Computed values

Hg2SeS (space group Cmmm, orthorhombic) was studied in Stillinger-Weber (force field), where its modulus of rigidity (Hill average) equals 16.84 GPa, its Young's modulus (Voigt–Reuss–Hill average) equals 46.00 GPa, its ω_max(Γ) of the simulation cell equals 438.6 cm-1, its enthalpy of mixing ΔH_mix from the P42/mnm end members HgS and HgSe equals 1.954 meV per atom, its Hill-averaged Poisson ratio equals 0.366 and its longitudinal wave speed cL in a polycrystal equals 3.276 km/s. PbThRbCsS4 (space group P2/m, monoclinic) was studied in MACE-MPA-0+D3(BJ) (machine-learned potential), where its modulus of rigidity (Hill average) equals 19.78 GPa, its Young's modulus (Voigt–Reuss–Hill average) equals 50.28 GPa, its ω_max(Γ) of the simulation cell equals 278.5 cm-1, its enthalpy of mixing ΔH_mix from the P2/m end members Rb2ThPbS4 and Cs2ThPbS4 equals -7.349 meV per atom, its Hill-averaged Poisson ratio equals 0.271 and its longitudinal wave speed cL in a polycrystal equals 3.439 km/s. Within GGA-PBEsol, Cs2CdCl2Br2 (space group I4/mmm) is found to have a modulus of rigidity (Hill average) of 7.07 GPa, a Young's modulus (Voigt–Reuss–Hill average) of 18.76 GPa, a C11 of 36.17 GPa, a C12 of 10.05 GPa and a C13 of 9.92 GPa. ZnMgSeTe (space group Cc, monoclinic) was studied in PET-OMAD-S (machine-learned potential), where its modulus of rigidity (Hill average) equals 17.51 GPa, its Young's modulus (Voigt–Reuss–Hill average) equals 46.66 GPa, its Hill-averaged Poisson ratio equals 0.332, its longitudinal wave speed cL in a polycrystal equals 3.930 km/s, its vt (polycrystal) equals 1.969 km/s and its Debye characteristic temperature from elastic data equals 218.6 K. ZrTaN2 (space group Pmc21, orthorhombic) was studied in PET-OMAD-S (machine-learned potential), where its modulus of rigidity (Hill average) equals 57.16 GPa, its Young's modulus (Voigt–Reuss–Hill average) equals 157.0 GPa, its Hill-averaged Poisson ratio equals 0.374, its longitudinal wave speed cL in a polycrystal equals 5.621 km/s, its vt (polycrystal) equals 2.524 km/s and its Debye characteristic temperature from elastic data equals 352.6 K. Within PET-OMat-S (machine-learned potential), Al4GaP2As3 (space group R3m, rhombohedral) is found to have a modulus of rigidity (Hill average) of 42.36 GPa, a Young's modulus (Voigt–Reuss–Hill average) of 106.0 GPa, a C11 of 135.0 GPa, a C12 of 43.62 GPa, a C13 of 34.59 GPa and a C33 of 145.6 GPa. Zn3FeTi2 (space group R-3m, rhombohedral) was studied in MACE-MPA-0 (machine-learned potential), where its modulus of rigidity (Hill average) equals 57.99 GPa, its Young's modulus (Voigt–Reuss–Hill average) equals 150.4 GPa, its C11 equals 185.6 GPa, its C12 equals 90.59 GPa, its C13 equals 81.67 GPa and its C33 equals 235.6 GPa. Within GFN1-xTB (tight binding), GaB3PAs3 (space group Cm, monoclinic) is found to have a modulus of rigidity (Hill average) of 80.26 GPa, a Young's modulus (Voigt–Reuss–Hill average) of 196.2 GPa, a Hill-averaged Poisson ratio of 0.222, a hardness (Vickers, empirical estimate) of 12.12 GPa, a longitudinal wave speed cL in a polycrystal of 6.791 km/s and a vt (polycrystal) of 4.059 km/s. Within MACE-MPA-0+D3(BJ) (machine-learned potential), La2BaS4 (space group Fd-3m, cubic) is found to have a modulus of rigidity (Hill average) of 3.18 GPa, a Young's modulus (Voigt–Reuss–Hill average) of 9.32 GPa, a C11 of 44.31 GPa, a C12 of 43.22 GPa, a C44 of 8.18 GPa and an ω_max(Γ) of the simulation cell of 273.3 cm-1. Within PET-MAD-S 1.6 (machine-learned potential), WTaGeSi3 (space group P4mm, tetragonal) is found to have a modulus of rigidity (Hill average) of 156.1 GPa, a Young's modulus (Voigt–Reuss–Hill average) of 361.3 GPa, a C11 of 311.5 GPa, a C12 of 105.1 GPa, a C13 of 80.01 GPa and a C33 of 436.9 GPa. Within PET-OMAD-S (machine-learned potential), BeRbP (space group P-6m2, hexagonal) is found to have a modulus of rigidity (Hill average) of 34.41 GPa, a Young's modulus (Voigt–Reuss–Hill average) of 81.20 GPa, a C11 of 122.1 GPa, a C12 of 18.97 GPa, a C13 of 8.64 GPa and a C33 of 76.02 GPa. ScAl4N5 (space group I-4m2) was studied in MACE-MPA-0 (machine-learned potential), where its modulus of rigidity (Hill average) equals 74.32 GPa, its Young's modulus (Voigt–Reuss–Hill average) equals 195.9 GPa, its C11 equals 353.3 GPa, its C12 equals 61.82 GPa, its C13 equals 145.2 GPa and its C33 equals 215.8 GPa. Within PET-OMat-S (machine-learned potential), CaLi2SiSTe3 (space group Cm) is found to have a modulus of rigidity (Hill average) of 10.96 GPa, a Young's modulus (Voigt–Reuss–Hill average) of 28.54 GPa, a Hill-averaged Poisson ratio of 0.302, a longitudinal wave speed cL in a polycrystal of 3.190 km/s, a vt (polycrystal) of 1.698 km/s and a Debye characteristic temperature from elastic data of 188.0 K. SnCdAg2S3Se (space group Cm, monoclinic) was studied in PET-MAD-S 1.6 (machine-learned potential), where its modulus of rigidity (Hill average) equals 12.86 GPa, its Young's modulus (Voigt–Reuss–Hill average) equals 35.61 GPa, its Hill-averaged Poisson ratio equals 0.384, its longitudinal wave speed cL in a polycrystal equals 3.659 km/s, its vt (polycrystal) equals 1.589 km/s and its Debye characteristic temperature from elastic data equals 181.9 K. Ba3GaO5 (space group I4/mcm) was studied in MACE-MPA-0 (machine-learned potential), where its modulus of rigidity (Hill average) equals 20.52 GPa, its Young's modulus (Voigt–Reuss–Hill average) equals 55.43 GPa, its C11 equals 85.92 GPa, its C12 equals 50.70 GPa, its C13 equals 46.93 GPa and its C33 equals 96.39 GPa. Within SevenNet-0 (machine-learned potential), WLu6S12 (space group R-3, rhombohedral) is found to have a modulus of rigidity (Hill average) of 24.72 GPa, a Young's modulus (Voigt–Reuss–Hill average) of 65.98 GPa, a C11 of 99.03 GPa, a C12 of 55.24 GPa, a C13 of 48.38 GPa and a C33 of 96.58 GPa.